Simulation summary

transition-state theory on r2SCAN-D4//PBE0-D3(BJ) gives the gas-phase reaction AlMe2(OtBu) → AlMe2(OH) + Me2C=CH2 (remark: not checked against measurements) a log10 of the high-pressure-limit rate constant in s⁻¹ at 200 °C of -12.2, a log10 of the high-pressure-limit rate constant in s⁻¹ at 300 °C of -7.6 and a log10 of the high-pressure-limit rate constant in s⁻¹ at 400 °C of -4.4.